DFT results

crystal, system, theory, remark, shortest bond from adsorbate Ru to surface Ru [Å], Ru-F bond length within the adsorbate [Å]
RuF on the (0001) surface of ruthenium precovered with 3.9 carbon atoms per nm², slab area 1.02 × 10⁻¹⁴ cm² per cell, rev-vdW-DF2, the search may have missed a lower arrangement of the layer, 2.47, 1.86